Computed values

According to DFT (r2SCAN), a Ga atom (bonded to 5 O; to 4 O without the defect; 2.35 Å from the defect) at an O vacancy (charge +2; the missing O was bonded to 1 Ga and 3 Zn; nearest metals Zn at 1.7 Å, Ga at 2.3 Å, Ga at 2.6 Å, Zn at 2.8 Å and Zn at 2.8 Å) in a-InGaZnO (In:Ga:Zn = 1:3:6) (remark: such values missed their lab check; a learned potential made the glass; includes a lasting rearrangement of the glass) has a C_Q(⁷¹Ga) of 32.7 MHz and an EFG asymmetry parameter η of 0.83.
According to RPBE, a threefold-coordinated Ga atom with one dangling bond and three N neighbours, near the interface between SiO2 and the polar faces of GaN (0.7 Å into the GaN from interface 1, the Ga face, (0001), of GaN against SiO2, total charge 0, reaction: Ga-Cl + H2O → Ga-OH + HCl) (remark: one path at one site in one model; not checked against measurements) has an activation barrier in the forward direction of 1.97 eV, an activation energy of the reverse reaction of 0.32 eV and a reaction energy of 1.65 eV.